compound	symmetry	case	theory	remark	result	experimental value
1T'-WTe2	P21/m, no. 11	freestanding sheet, 3-layer slab	rVV10	-	cleaving energy 0.46 J/m2	-
α-Ga2O3	R-3c	Ir substituting for Ga, 1 in 16	DD-r2SCANH	doubtful	computed largest gap near EF 3.974 eV	undoped Ga2O3 (α, corundum, R-3c): band gap = 5.1 eV
VInO3	R3c	-	PBEsol	-	V/N 11.1 Å3/atom	-
Cs2RuF2I4	I4/mmm, no. 139	-	r²SCAN	-	magnetic moment per atom 0.22 μB/atom	-